DFT results

Within HSE06, a two-dimensional (2D) nanosheet of BiSbSe2Te (εxx = +4%, other strain components zero, x ∥ shortest lattice vector) is found to have a theoretical min. direct gap of 1.573 eV.